r²SCAN run on Sb₂Te₅ (space group Fdd2) (remark: doubtful) finished: mean clamped-ion dielectric constant = 11.02, static refractive index n(0) averaged over directions = 3.319
PBEsol run on AgKF₆ (space group R3̄m), 1.5 GPa finished: mean clamped-ion dielectric constant = 3.213, static refractive index n(0) averaged over directions = 1.793
r²SCAN run on Ir₄As₄TeSe₃ (space group R3) finished: mean clamped-ion dielectric constant = 15.83, static refractive index n(0) averaged over directions = 3.978
r²SCAN run on BiSbV₂O₈ (space group P2) finished: mean clamped-ion dielectric constant = 4.359, static refractive index n(0) averaged over directions = 2.088
r²SCAN run on Lu₂TeSeH₂ (space group P6̄m2), 2/2 superlattice finished: mean clamped-ion dielectric constant = 9.145, static refractive index n(0) averaged over directions = 3.024
r²SCAN run on ZnSe finished: mean clamped-ion dielectric constant = 6.407, static refractive index n(0) averaged over directions = 2.531, signed birefringence (n_ε − n_ω) = 0.000; vs measured: electronic permittivity = 5.9 (cubic), refractive index = 2.4 (infrared)
r²SCAN run on Au₂KCs₃AsP (space group Pm), -1% (001) biaxial strain (remark: doubtful) finished: mean clamped-ion dielectric constant = 6.302, static refractive index n(0) averaged over directions = 2.510
r²SCAN run on ScSb3S6 (space group R-3) finished: mean clamped-ion dielectric constant = 8.591, static refractive index n(0) averaged over directions = 2.931
PBEsol run on NaScTe2 (space group P-3m1) (remark: doubtful) finished: mean clamped-ion dielectric constant = 10.19, static refractive index n(0) averaged over directions = 3.192
LDA run on HgBe₂MgTe₄ (space group P4̄2m) (remark: doubtful) finished: mean clamped-ion dielectric constant = 9.073, static refractive index n(0) averaged over directions = 3.012
r²SCAN run on InSrBaAsO₆ (space group F4̄3m) (remark: doubtful) finished: mean clamped-ion dielectric constant = 4.406, static refractive index n(0) averaged over directions = 2.099
PBEsol run on ZnHg₂Be₂S₅ (space group I4̄m2) (remark: doubtful) finished: mean clamped-ion dielectric constant = 7.385, static refractive index n(0) averaged over directions = 2.717
r2SCAN+D3(BJ)-ATM run on K₃BP₂ (space group C2/c) finished: mean clamped-ion dielectric constant = 4.049, static refractive index n(0) averaged over directions = 2.012
EV93 run on AuSrBaP (space group F4̄3m) (remark: doubtful) finished: mean clamped-ion dielectric constant = 15.80, static refractive index n(0) averaged over directions = 3.975
r²SCAN run on CaRbAt₃ (space group P6₃/mmc), at the lattice parameters of CsCaAt₃ finished: mean clamped-ion dielectric constant = 3.458, static refractive index n(0) averaged over directions = 1.859, signed birefringence (n_ε − n_ω) = 0.007
PBEsol run on Zn₃HgCd₂S₆ (space group P3m1), +2% (101̄0) biaxial strain (remark: doubtful) finished: mean clamped-ion dielectric constant = 7.011, static refractive index n(0) averaged over directions = 2.648
r²SCAN run on Al₂BaO₄ (space group C2) finished: mean clamped-ion dielectric constant = 2.857, static refractive index n(0) averaged over directions = 1.690; vs measured: Al2BaO4 (P63): refractive index = 1.683 (at 589 nm)
r²SCAN run on Zn3AsBr2Cl (space group Pm) finished: mean clamped-ion dielectric constant = 4.503, static refractive index n(0) averaged over directions = 2.122
r²SCAN run on InAlBaO₄ (space group P6₃) finished: mean clamped-ion dielectric constant = 3.190, static refractive index n(0) averaged over directions = 1.786, signed birefringence (n_ε − n_ω) = -0.048
PBEsol run on Sn3GeO8 (space group Immm) (remark: doubtful) finished: mean clamped-ion dielectric constant = 4.726, static refractive index n(0) averaged over directions = 2.174
r²SCAN run on Cs2KTlF4 (space group Cm) finished: mean clamped-ion dielectric constant = 2.482, static refractive index n(0) averaged over directions = 1.575
PBEsol run on ZnGeO₃ (space group R3̄), at the lattice parameters of ZnHfO₃ (remark: doubtful) finished: mean clamped-ion dielectric constant = 5.297, static refractive index n(0) averaged over directions = 2.301
PBEsol run on TiO₂ (space group C2/m) finished: mean clamped-ion dielectric constant = 6.172, static refractive index n(0) averaged over directions = 2.484; vs measured: TiO2 (anatase, I41/amd): refractive index = 2.6 (at 589 nm, natural mineral); TiO2 (rutile, P42/mnm): electronic permittivity = 7.37 (weighted mean over directions)
PBEsol run on Cu₂TlCsBr₄ (space group I222) finished: mean clamped-ion dielectric constant = 3.952, static refractive index n(0) averaged over directions = 1.988
SG4 run on Sr₂BaSiO₅ (space group Fmmm) finished: mean clamped-ion dielectric constant = 3.657, static refractive index n(0) averaged over directions = 1.912
PBEsol run on MgSiS3 (space group R-3) finished: mean clamped-ion dielectric constant = 7.432, static refractive index n(0) averaged over directions = 2.726
r²SCAN run on MgPb4S5 (space group Immm) (remark: doubtful) finished: mean clamped-ion dielectric constant = 11.39, static refractive index n(0) averaged over directions = 3.376
r²SCAN run on Cd₂PbS₃ (space group Imm2) finished: mean clamped-ion dielectric constant = 5.830, static refractive index n(0) averaged over directions = 2.415
r2SCAN+D3(BJ) run on BiCaBO₄ (space group C2/m) finished: mean clamped-ion dielectric constant = 3.857, static refractive index n(0) averaged over directions = 1.964
r2SCAN+D3(BJ)-ATM run on SnNb2O6 (space group C2/c), -4.5% biaxial strain in the (001) plane, other dimensions held finished: mean clamped-ion dielectric constant = 6.729, static refractive index n(0) averaged over directions = 2.594
r2SCAN+D3(BJ)-ATM run on RbCdBiF6 (space group P312) finished: mean clamped-ion dielectric constant = 2.204, static refractive index n(0) averaged over directions = 1.485, signed birefringence (n_ε − n_ω) = -0.107
PBEsol run on MgZn5O6 (space group P-3m1) (remark: doubtful) finished: mean clamped-ion dielectric constant = 4.978, static refractive index n(0) averaged over directions = 2.231